DFT results

C6H4Cl2CuN2S(001) surface (P21/m, no. 11), outermost layer 2 H, subsurface a half-occupied layer of C and C2H2 | r2SCAN+rVV10 | μ_loc (topmost Cu atoms) 0.61 μ_B